| formula | space group | case | theory | remark | result |
|---|---|---|---|---|---|
| the reaction CH3CH2OH* → CH3CHOH* + H* on Mo(110) precovered with 1.1 PhMe per nm² | - | 1.75 nm² cell | harmonic transition-state theory on RPBE//rev-vdW-DF2 | - | log10 of the forward rate constant in s⁻¹ (200 °C) 4.9; log10 of the forward rate constant in s⁻¹ (300 °C) 6.2; log10 of the forward rate constant in s⁻¹ (400 °C) 7.1; log10 of the backward rate constant in s⁻¹ (300 °C, per site at unit coverages) 3.9 |
| Nb2N | P-31m | Cr migration by the vacancy mechanism, on Nb's site, paired with a vacancy of Nb | PBEsol on r2SCAN geometries | not checked against measurements; activation energies built on it missed their lab check | migration barrier (within the (001) plane) 3.17 eV; upper bound on the migration barrier (in all three dimensions) 3.28 eV; top of the highest hop in which the guest moves (above the lowest guest-vacancy pair) 3.17 eV |